Calculated properties

PBEsol ΔSCF on r²SCAN geometries run on InGaZnO4 [P2/m], magnesium incorporated on the zinc sublattice (Mg_{Zn}), Ga and Zn ordered in rows, charge 0, atom: Zn with 5 O at 1.97 to 2.36 Å, 3.2 Å from the defect (remark: such values missed their lab check, which had only other elements) finished: ΔE_B(Zn 2p) relative to the perfect crystal = 0.04 eV